amorphous SiO2 bearing 4.1 OH groups per square nanometer, surface Si atom (bonded to 3 O, and to O of the adsorbate; 1.7 Å below the adsorbate-free surface's top heavy atom) beside reacted SO2 (inserted into a surface Si-O bond), 0.69 nm⁻² coverage by r2SCAN on r2SCAN+rVV10 geometries (remark: one small patch, and a learned potential made the glass; the surface is metastable, as it has a lower form; other products may be lower) → Bader charge of Si (ground state) 3.22 e, Bader charge of Si (with the core hole, counting its charge) 3.46 e
F/Si(100)-(2×1) (1 ML, one F per dimer atom), surface Si atom (bonded to F and 3 Si, and to N of the adsorbate; 1.2 Å below the adsorbate-free surface's top heavy atom) beside intact adsorbed pyridine, 0.85 nm⁻² coverage by r2SCAN on r2SCAN+rVV10 geometries (remark: at best metastable, as a reacted form is lower) → Bader charge of Si (ground state) 1.34 e, Bader charge of Si (with the core hole, counting its charge) 0.30 e